| Compound | Theory | Energy depth of the first captured electron [eV] |
|---|---|---|
| Sr–V_O pair (threefold O site) in HfO2 at Δμ(O) = −1.9 eV | VASP (PBEsol, Makov-Payne) | 0.977 |